DFT results

HfO2 in Pca21, Al on Hf's site next to F on O's site, charge -1, spin 1/2, on the O site with 3 Hf at a mean 2.10 Å, about C1 symmetry, nucleus: Hf with 7 O at 2.04 to 2.27 Å, 5.94 Å from the atom with the most spin
functional: PBEsol on HSE06 geometries
remark: hardly checked against measurements for such a metal; this charge is never the stable one; the electron may be partly the host's own; the orbital term is left out, and may be large; the isotropic part lacks core polarization
isotropic hyperfine coupling constant of ¹⁷⁷Hf: 14.6 MHz
¹⁷⁷Hf dipolar HFC A$_{dip}$ (A∥ = A$_{iso}$ + 2A_dip): 0.41 MHz